Computed values

compound & system & theory & remark & result \\
\hline
hydroxylated wurtzite ZnO(0001), with 5.6 bridging OH per nm² & reaction Ru(EtCp)2 → Ru(EtCp)* + EtCp* (Ru(EtCp)2 = bis(ethylcyclopentadienyl)ruthenium) at a full inhibitor layer of aniline (bound by aniline + OH* → C6H6N* + H2O; 4.9 per nm²), 1.44 nm² cell, gas at 10 Pa & transition-state theory on HSE06-D3(BJ)//r²SCAN+rVV10 & not checked against measurements; from a constrained structure, not a true saddle; the polar slab has an unscreened field; with estimated vibrations & log10 of the rate constant of the reaction from the adsorbed state in s⁻¹ (250 °C) -83.8 \\
bare Ru(0001) surface & reaction CCTBA → Co2(CO)5(C6H10)* + CO* (CCTBA = dicobalt hexacarbonyl tert-butylacetylene) at a full inhibitor layer of aniline (bound by aniline → C6H6N* + ½ H2; 1.9 per nm²), cell footprint 1.57 nm², gas pressure set to 10 Pa & transition-state theory on optB88-vdW//r²SCAN+rVV10 & not checked against measurements; from a constrained structure, not a true saddle; the top may be a constrained point on the way into the layer; with estimated vibrations & Arrhenius activation energy of the reaction from the adsorbed state (250 °C) 0.05 eV; log10 of the rate constant of the reaction from the adsorbed state in s⁻¹ (250 °C) 9.3; log10 of the reaction probability per collision (250 °C) 0.0 \\
bare Cu(111) surface & reaction C12H28NSi* + H2 → SiMe2(nOct)(NMe2) + H* at a full inhibitor layer of (dimethylamino)dimethyl(octyl)silane (bound by SiMe2(nOct)(NMe2) → SiC12H28N* + ½ H2; 1.3 per nm²), surface cell area 1.48 nm² & rev-vdW-DF2//r²SCAN+rVV10 & r2SCAN+rVV10 missed its lab check on layers' densities and losses; crowded by its periodic images & transition-state energy (relative to the separated reactants) 0.60 eV; largest barrier from a minimum on the path itself 0.85 eV \\
Ge(100)-(2×1), with one H on each dimer atom & reaction AsH3 → AsH2* + H*, 1.28 nm² cell, gas at 10 Pa & transition-state theory on r²SCAN+rVV10 & this method missed its lab check on sticking probabilities; the product can fall back, so it assumes a further step that takes 1 s; with estimated vibrations & log10 of the net rate per site in s⁻¹, ignoring competing reactions (150 °C) -19.6; log10 of the net rate per site in s⁻¹, ignoring competing reactions (250 °C) -15.9; log10 of the net rate per site in s⁻¹, ignoring competing reactions (350 °C) -15.2; log10 of the net rate per site in s⁻¹, ignoring competing reactions (450 °C) -14.8 \\
clean WC(0001) (W-terminated) & MoCl5 adsorbed on a full inhibitor layer of (dimethylamino)trimethylsilane (bound by SiMe3(NMe2) → SiC4H12N* + CH3*; 1.1 per nm²), surface cell area 0.88 nm² & r²SCAN+rVV10 & - & shortest distance from the molecule's Cl to the surface's W 2.46 Å; height of the precursor's Mo above the undisturbed layer's top heavy atom -0.6 Å; net Bader charge of the adsorbed molecule -1.73 e \\
bare W(110) surface & reaction C6H6N* + NH3 → aniline + NH2* at a full inhibitor layer of aniline (bound by aniline → C6H6N* + ½ H2; 2.7 per nm²), cell footprint 1.48 nm², gas pressure set to 10 Pa & transition-state theory on rev-vdW-DF2//r²SCAN+rVV10 & r2SCAN+rVV10 missed its lab check on layers' densities and losses; includes a rearrangement of the surface; the loss may only thin the layer & log10 of the net rate per site in s⁻¹, ignoring competing reactions (150 °C) -10.1; log10 of the net rate per site in s⁻¹, ignoring competing reactions (250 °C) -6.8; log10 of the net rate per site in s⁻¹, ignoring competing reactions (350 °C) -4.5; log10 of the net rate per site in s⁻¹, ignoring competing reactions (450 °C) -3.0 \\
OH-terminated amorphous Al$_{2}$O$_{3}$ (7.2 OH nm⁻²) & reaction O-[C3H9Si]* + MoO2(acac)2 → O-MoO(acac)2(O[C3H9Si])* (MoO2(acac)2 = bis(acetylacetonato)dioxomolybdenum) at a full inhibitor layer of (dimethylamino)trimethylsilane (bound by SiMe3(NMe2) + H* → SiC3H9* + C2H7N; 2.7 per nm²), less one molecule per cell,, surface cell area 1.11 nm² & ωB97M-V//r²SCAN+rVV10 & not checked against measurements; one patch of a glass that a learned potential made; the slab has a lower form & reaction energy (from the separated reactants to the adsorbed products) -1.15 eV \\
clean NiAl(110) & reaction Hf(MeCp)2Me(OMe) → Hf(MeCp)2(OMe)* + Me* (Hf(MeCp)2Me(OMe) = methoxo(methyl)bis(methylcyclopentadienyl)hafnium), surface cell area 0.92 nm² & optB88-vdW//r²SCAN+rVV10 & not checked against measurements & reaction energy (from the separated reactants to the adsorbed products, with the surface annealed) -0.95 eV \\
2×1 reconstruction of the Si$_{0.5}$Ge$_{0.5}$ (100) surface terminated with one hydrogen per dimerized atom & reaction Si-H* + MoCl5 → Si-Cl* + MoHCl4, cell footprint 1.22 nm², gas pressure set to 10 Pa & transition-state theory on rev-vdW-DF2//r²SCAN+rVV10 & this method missed its lab check on sticking probabilities; one random arrangement of the alloy; the saddle may be that of another motion; with estimated vibrations & log10 of the net rate per site in s⁻¹, ignoring competing reactions (150 °C) 1.2; log10 of the net rate per site in s⁻¹, ignoring competing reactions (250 °C) 0.9; log10 of the net rate per site in s⁻¹, ignoring competing reactions (350 °C) 0.7; log10 of the net rate per site in s⁻¹, ignoring competing reactions (450 °C) 0.5 \\
clean TiN(100) & inhibitor layer of CF3C2H4SH (bound by CF3C2H4SH → C3H4SF3* + ½ H2), 0.6 molecules per nm² in a 1.78 nm² surface cell & r²SCAN+rVV10 & - & fraction of the surface covered by the molecules' van der Waals spheres 0.18; diameter of the widest opening 11.9 Å; mean height of the molecules' top atoms above the surface 4.7 Å \\
clean TiC(100) & reaction C4H9S* → C4H8 + SH* at a full inhibitor layer of butanethiol (bound by BuSH → C4H9S* + H*; 2.5 per nm²), surface cell area 1.21 nm² & r²SCAN+rVV10 & this method missed its lab check on layers' densities and losses & activation barrier 1.51 eV \\
OH-covered m-HfO$_{2}$($\bar{1}$11) (terminal hydroxyls: 2.3 nm⁻², bridging hydroxyls: 2.3 nm⁻²) & reaction [C4H9S]* + MoO2Cl2 → Cl* + [C4H9S]MoO2Cl at a full inhibitor layer of butanethiol (bound by BuSH + OH* → C4H9S* + H2O; 3.8 per nm²), cell footprint 1.31 nm², gas pressure set to 10 Pa & transition-state theory on rev-vdW-DF2//r²SCAN+rVV10 & not checked against measurements; in the adsorbed product the ligand only bridges to the surface; with estimated vibrations & Arrhenius activation energy of desorption of the gaseous product (400 °C) 1.20 eV; log10 of the rate constant of desorption of the gaseous product in s⁻¹ (400 °C) 9.7 \\
OH-terminated amorphous SiO$_{2}$ (4.1 OH nm⁻²) & reaction O-H* + HfCl4 → O-HfCl3* + HCl at a full inhibitor layer of (dimethylamino)dimethyl(3,3,3-trifluoropropyl)silane (bound by SiMe2(C2H4CF3)(NMe2) + H* → SiC5H10F3* + C2H7N; 2.1 per nm²), less one molecule per cell,, cell footprint 1.45 nm², gas pressure set to 10 Pa & transition-state theory on r²SCAN+rVV10 & not checked against measurements; one patch of a glass that a learned potential made; the slab has a lower form; with estimated vibrations & log10 of the rate constant of desorption of the gaseous product in s⁻¹ (250 °C) 12.3; log10 of the reaction probability per collision (250 °C) -1.6 \\
wurtzite CoO(0001) with 5.7 bridging OH per nm² (a model of cobalt's native oxide) & dicarbonyl(cyclopentadienyl)(ethyl)ruthenium adsorbed, 1.40 nm² cell & transition-state theory on HSE06-D3(BJ)//r²SCAN+rVV10 & not checked against measurements & Arrhenius activation energy of molecular desorption (250 °C) 0.73 eV; log10 of the rate constant of molecular desorption in s⁻¹ (150 °C) 9.0; log10 of the rate constant of molecular desorption in s⁻¹ (250 °C) 10.7; log10 of the rate constant of molecular desorption in s⁻¹ (350 °C) 11.8; log10 of the rate constant of molecular desorption in s⁻¹ (450 °C) 12.6 \\
NH$_{2}$/NH-terminated amorphous Si$_{3}$N$_{4}$ (4.3 NH$_{2}$/nm², 4.3 NH/nm²) & reaction N-H* + HfCl4 → N-HfCl3* + HCl at a full inhibitor layer of (3-aminopropyl)triethoxysilane (bound by APTES → SiC9H22NO3* + H*; 1.7 per nm²), less one molecule per cell,, surface cell area 1.16 nm² & r²SCAN+rVV10 & not checked against measurements; an unconfirmed saddle; its edge-sharing tetrahedra may be unusually reactive; one patch of a glass that a learned potential made; the slab has a lower form & transition-state energy (relative to the separated reactants) -1.61 eV; activation barrier (from the adsorbed state) 0.75 eV; shift of the transition-state energy by the inhibitor (inhibited less uninhibited surface, each at its best site) -0.32 eV \\
Si(100)-(2×1), with one H on each dimer atom & reaction Si-H* + MoO2(acac)2 → Si-MoO2(acac)* + Hacac (MoO2(acac)2 = bis(acetylacetonato)dioxomolybdenum), 2.36 nm² cell, gas at 10 Pa & transition-state theory on optB88-vdW//r²SCAN+rVV10 & r2SCAN+rVV10 missed its lab check on sticking probabilities; with estimated vibrations & log10 of the rate constant of the reaction from the adsorbed state in s⁻¹ (250 °C) -8.4 \\
bare Mo(110) & reaction C4H7O* + H2 → C4H8O + H* at a full inhibitor layer of butanoic acid (bound by nPrCOOH → C4H7O* + O* + ½ H2; 3.9 per nm²), 1.54 nm² cell & rev-vdW-DF2//r²SCAN+rVV10 & r2SCAN+rVV10 missed its lab check on layers' densities and losses; the top comes before the co-reactant splits & activation barrier (from the adsorbed state) 0.24 eV; transition-state energy (relative to the separated reactants) 0.29 eV \\
distorted cubic TaN(100), bare & inhibitor layer of (dimethylamino)trimethylsilane (bound by SiMe3(NMe2) → SiC5H14N* + ½ H2), surface cell area 1.54 nm² & RPBE//r²SCAN+rVV10 & r2SCAN+rVV10 missed its lab check on layers' densities and losses; its electronic state is in doubt & saturation coverage (until sites run out or further molecules gain over 0.7 eV less than the first) 1.3 molecules per nm² \\
bare tetragonal W2N(001), of the β-Mo2N type & reaction Ru(tmm)(CO)3 → C7H5O3Ru* + H* (by C-H scission, on the surface's metal atoms; Ru(tmm)(CO)3 = tricarbonyl(trimethylenemethane)ruthenium), 1.46 nm² cell & RPBE//r²SCAN+rVV10 & r2SCAN+rVV10 missed its lab check on barriers; its electronic state is in doubt; the adsorbed molecule has a nearly broken bond; the slab has a lower form & activation barrier (from the adsorbed state) 0.61 eV \\
bare Pt(111) & tricarbonyl(trimethylenemethane)ruthenium adsorbed on a full inhibitor layer of 3-hexyne (bound by hexyne → C6H9* + ½ H2; 3.0 per nm²), less one molecule per cell,, 1.67 nm² cell, gas at 10 Pa & transition-state theory on rev-vdW-DF2//r²SCAN+rVV10 & not checked against measurements; it binds more strongly between the inhibitors; rates may be too high at low temperature; with estimated vibrations & log10 of the equilibrium fractional coverage by the intact molecule, ignoring reactions (250 °C) -13.9 \\
bare Ir(111) surface & reaction Ru(EtCp)2 → Ru(EtCp)* + EtCp* (Ru(EtCp)2 = bis(ethylcyclopentadienyl)ruthenium) at a full inhibitor layer of (dimethylamino)trimethylsilane (bound by SiMe3(NMe2) → SiC5H14N* + ½ H2; 1.9 per nm²), less one molecule per cell,, surface cell area 1.59 nm² & rev-vdW-DF2//r²SCAN+rVV10 & not checked against measurements; from a constrained structure, not a true saddle & transition-state energy (relative to the separated reactants) -0.73 eV; activation barrier (from the adsorbed state) 0.39 eV; shift of the transition-state energy by the inhibitor (inhibited less uninhibited surface, each at its best site) 1.18 eV \\
amorphous MoO$_{3}$ with 4.1 × 10¹⁴ OH/cm² (model of Mo native oxide) & reaction Ru(tmm)(CO)3 → Ru(tmm)(CO)2* + CO (Ru(tmm)(CO)3 = tricarbonyl(trimethylenemethane)ruthenium) at a full inhibitor layer of pyridine (bound by pyridine → C5H4N* + H*; 2.0 per nm²), less one molecule per cell,, surface cell area 1.46 nm² & optB88-vdW//r²SCAN+rVV10 & not checked against measurements; one patch of a glass that a learned potential made & reaction energy (from the separated reactants to the adsorbed products) 0.25 eV; reaction energy (from the separated reactants to the separated products) 0.58 eV \\
bare NiSi(010), in the setting Pnma, whose b is the shortest axis & reaction Hf(NMe2)4 → Hf(NMe2)3* + NMe2* (Hf(NMe2)4 = tetrakis(dimethylamido)hafnium) at a full inhibitor layer of butanethiol (bound by BuSH → C4H9S* + H*; 4.4 per nm²), 1.13 nm² cell, gas at 10 Pa & transition-state theory on optB88-vdW//r²SCAN+rVV10 & not checked against measurements; crowded by its periodic images; from a constrained structure, not a true saddle; the slab has a lower form; with estimated vibrations & log10 of the rate constant of the reaction from the adsorbed state in s⁻¹ (250 °C) -35.7 \\
bare Co(0001) surface & reaction Ru(tmm)(CO)3 → Ru(tmm)(CO)2* + CO* (Ru(tmm)(CO)3 = tricarbonyl(trimethylenemethane)ruthenium) at a full inhibitor layer of butanal (bound by butanal → C4H7O* + ½ H2; 6.1 per nm²), surface cell area 1.47 nm² & optB88-vdW//r²SCAN+rVV10 & not checked against measurements; from a constrained structure, not a true saddle; the inhibitors move aside, over an unknown barrier & transition-state energy (relative to the separated reactants) 5.74 eV; activation barrier (from the adsorbed state) 6.24 eV; shift of the transition-state energy by the inhibitor (inhibited less uninhibited surface, each at its best site) 7.97 eV \\